First-principles data

compound	space group	method	formation energy [eV per atom]
orthorhombic C$_2$H$_6$Cl$_5$SeTa	Cmc2$_1$, no. 36	PET-OMat-S+D3(BJ) (machine-learned potential)	-0.78